First-principles data

| Compound | Space group | System | Functional | Remark | Calculated band gap [eV] |
|---|---|---|---|---|---|
| La2Ge2Te | R-3m | - | DFT (r2SCAN) | - | 0.0 |
| ordered Sc0.5In0.25Ga0.25N | P3m1 | - | GW (G0W0 from r2SCAN) | - | 2.5 |
| CrLi8 | I4/mmm | - | HSEsol | - | 0.0 |
| Nb5Mo | Cmmm | - | HSE12+SOC | - | 0.0 |
| Lu3GaN | Pm-3m | in the Sc3GaN lattice | DFT (r2SCAN) | - | 0.0 |
| Cd2ZnSe2Te | Imm2 | - | hybrid DFT (HSE06) | - | 1.4 |
| ordered Hg0.75Zn0.25Te | Pm | - | GAM | - | 0.0 |
| Ag3SbO4 | P-43n | +2% strain along [110], no Poisson relaxation | hybrid DFT (HSE06) | doubtful | 0.8 |
| V2Pt3Ir3 | P-6m2 | - | hybrid DFT (HSE06) | - | 0.0 |
| InSnSb | P3m1 | +1.5% uniaxial strain along [0001], other dimensions held | DFT (PBEsol) | - | 0.0 |
| Cs2PbCl2At2 | I4/mmm | +2% uniaxial strain along [110] | BEEF-vdW | - | 2.4 |
| BaSnTe2 | R-3m | - | WC | - | 1.2 |
| SrLaAgSn | F-43m | - | hybrid DFT (HSE06) | - | 0.0 |
| ordered ZnSe0.25S0.5Te0.25 | Cm | - | r2SCAN+SOC | - | 1.1 |
| ordered Cs0.5K0.5MgAs | P4mm | - | vdW-DF2 | - | 0.7 |
| CuSi2P3 | Imm2 | at 3 GPa | hybrid DFT (HSE06) | - | 0.3 |
| In3Al3NP5 | P3m1 | +1% uniaxial strain parallel to [1-100] | hybrid DFT (HSE06) | - | 0.3 |
| Li2ScAlO4 | I-42m | - | HSE03 | - | 6.3 |
| In7As2Sb5 | R3m | -1.5% uniaxial strain parallel to [11-20] | hybrid DFT (HSE06) | - | 0.0 |
| SbInF6 | R-3 | - | GW (G0W0 from r2SCAN) | - | 5.6 |
| Na2SnZrSe4 | P2/m | - | WC | - | 0.0 |
| Ca3SbBr2Cl | P4/mmm | - | r2SCAN+D3(BJ) | - | 2.0 |
| HfRh3B | Pm-3m | - | hybrid DFT (HSE06) | - | 0.0 |
| Rb4I3BrF4 | Amm2 | +1% uniaxial strain parallel to [001] | hybrid DFT (HSE06) | - | 2.6 |